Simulation summary

| crystal | functional | remark | electronic contribution to the dielectric constant | static dielectric constant |
|---|---|---|---|---|
| glassy silicon aluminum magnesium boron oxynitride (Al/(Si+Al+Mg+B) = 0.15, Mg/(Si+Al+Mg+B) = 0.13, B/(Si+Al+Mg+B) = 0.11, N/(N+O) = 0.45) | r2SCAN+rVV10 | a learned potential made the glass | 3.13 | 8.10 |
| glassy Ta₀.₆₅La₀.₃₅O₂.₁₅ | r2SCAN+rVV10 | a learned potential made the glass | 4.12 | 20.2 |